Computed values

compound; space group; case; functional; mean separation of the defect's nitrogen atom from 2 neighbouring molybdenum atoms [angstrom]
molybdenite (MoS2); P63/mmc; N-Ta pair (N(S)–Ta(Mo)), 2H, expt. lattice constants, q = 0, Cs defect symmetry; RPBE; 2.006